{"compound": "Al3CuNi", "space_group": "#164", "method": "EAM (force field)", "min. optical phonon freq. at Γ (imag. as negative) [1/cm]": 47.76}
{"compound": "GaBAs2 (11-20)", "space_group": "#160", "system": "7.4 Å slab", "method": "DFT-LDA", "electron affinity [eV]": 4.5}
{"compound": "SnCs4GeI7Cl5", "space_group": "#1", "method": "PW91", "remark": "doubtful: it includes the strain energy of another functional's geometry", "formation enthalpy [eV/atom]": -1.2}
{"compound": "Ir2P", "space_group": "Fm-3m", "system": "(111) surface, 9.7 Å film", "method": "DFT (PBE)", "vacuum work function [eV]": 5.0}